DFT results

gallium orthoniobate (GaNbO4) in I-4 | HSE06 | calculated E_gap 6.6 eV
HfSe2Br2 in C2/m | GW (G0W0@HSE06) | calculated E_gap 2.7 eV